First-principles data

Q: What does DD-PBE0 give for N_O in low-density a-InGaZnO4 (5.24 g/cm³) (at an O site originally bonded to Ga at 1.83 Å, Zn at 1.98 Å, In at 2.05 Å) (remark: a learned potential made the glass; not checked against measurements, and a related check on crystals missed; one site in one model)?
A: The E_CBM - E(-/+) is 1.96 eV and the E(-/+) - E_VBM is 1.76 eV.